Computed values

Crystal; Symmetry; Case; Functional; Remark; Result
Be4HgSe5; P21, #4; -; r²SCAN+rVV10; -; average volume per atom 18.9 Å^3/atom
CsNdTe4; P4/nbm, #125; -; HSE06 hybrid DFT; 4f levels left out; "calculated direct band gap 1.51 eV; calculated E_gap with SO coupling 0.75 eV"
CoMnNd2O6; C2/c, #15; -; r²SCAN+U; -; "mass density 7.21 g/cm³; energy above the convex hull of competing phases 25 meV atom⁻¹"
ordered Sn0.5Ge0.5Sb; Cm, #8; no spin; r²SCAN+rVV10; -; formation energy 0.03 eV/atom